Calculated properties

[r²SCAN+rVV10] MoCl5 adsorbed on bare NiAl(110), coverage 1.08 per nm², intact: shortest bond from adsorbate Mo to surface Ni = 2.61 Å, shortest bond from adsorbate Cl to surface Al = 2.30 Å, largest change in Mo-Cl bond length on adsorption = 0.266 Å
[r²SCAN+rVV10] MoO2Cl2 on an initially clean (010) face of NiSi, orthorhombic Pnma cell, shortest axis b, coverage 0.89 per nm², intact (remark: the thin slab distorts; the surface is metastable, as it has a lower form): shortest bond from adsorbate Mo to surface Ni = 2.62 Å, shortest bond from adsorbate Mo to surface Si = 2.56 Å, shortest bond from adsorbate Cl to surface Ni = 2.29 Å, shortest bond from adsorbate Cl to surface Si = 2.17 Å, shortest bond from adsorbate O to surface Si = 1.66 Å, largest change in Mo-Cl bond length on adsorption = 0.399 Å